Computed values

We ran RPBE on r2SCAN geometries on K substituted at the Ta position in non-crystalline Ta4N5 (average over sites) (remark: not checked against measurements; a learned potential made the glass) and found that its substitutional formation energy referenced to bulk K and bulk Ta is 2.38 eV. We ran transition-state theory on r2SCAN+rVV10 on the reaction MoCl5 → MoCl4* + Cl* at a full inhibitor layer of trimethoxy(propyl)silane (bound by Si(nPr)(OMe)3 → SiC6H15O3* + ½ H2; 1.9 per nm²), less one molecule per cell, on clean Ru(0001) (supercell area 1.57 nm², p_gas = 10 Pa) (remark: not checked against measurements; other bonds change too; with estimated vibrations) and found that its log10 of the rate constant of the reverse reaction in s⁻¹ at 400 °C is 7.8. When the reaction SiHCl* → SiCl* + H* on Ni/Si-terminated NiSi(010) (axes b < a < c) is calculated with optB88-vdW//rev-vdW-DF2 (remark: the same calculation in rev-vdW-DF2 missed its lab check; the saddle has no imaginary mode on a rigid slab), the activation energy (E_a) relative to the adsorbed reactant state is 0.28 eV. When a free-standing (100) film of 8 cation layers cut from tetragonal (P42/nmc) ZrO2 (indexed on a 3.6 × 3.6 × 5.2 Å cell, at -1.5% biaxial strain, bare) is calculated with r2SCAN+rVV10 (remark: not checked against measurements), the bulk stress σ_xx at the same strain (x along the 5.13 Å in-plane cell edge, tension positive) is -5.39 GPa, the in-plane normal stress of the equally strained bulk transverse to the 5.13 Å lattice vector (positive in tension) is -4.33 GPa and the magnitude of the in-plane shearing stress parallel to the cell's 5.13 Å side in a bulk crystal under identical strain is 0.04 GPa. When ZrO2 with the monoclinic P21/c structure and dual cation substitution by Ca (3.12%) and Mo (3.12%) (zero external stress, random alloy modelled by one Zr30CaMoO64 SQS) is calculated with DFT (LDA) (remark: not checked against measurements), the average ion-clamped dielectric constant ε_∞ is 5.42. When the reaction PH2(tBu) → PH2* + tBu* (opening one of the surface's Si-Si bonds; PH2(tBu) = (tert-butyl)phosphine) on H-capped silicon (100)-(2×1) surface, one H on each atom of the dimers (simulation cell cross-section 1.18 nm²) is calculated with HSE06-D3(BJ)//r2SCAN+rVV10 (remark: r2SCAN+rVV10 missed its lab check on barriers), the activation energy from the adsorbed state is 2.13 eV and the apparent barrier (transition state vs. separated reactants) is 1.68 eV. When the transition state of the gas-phase ligand exchange In(CH3)3 + SiCl4 → In(CH3)2Cl + SiCl3CH3 (singlet path) is calculated with ωB97X-D3(BJ), the absolute value of the imaginary frequency is 245 cm⁻¹ and the Hirshfeld group charge Q of the atoms originating from the first reactant is 0.05 e. We ran DFT-PBEsol on vacancy-compensated Ba-doped Pca2₁ Hf0.5Zr0.5O2, Ba on 3.12% of cation sites and vacancies on 1.56% of O sites ((111) film, in-plane biaxial strain -3%, a single quasi-random Zr16Hf15BaO63 configuration) (remark: not checked against measurements) and found that its cell length a is 5.193 Å, its lattice constant b is 4.988 Å and its unit-cell parameter c is 5.030 Å.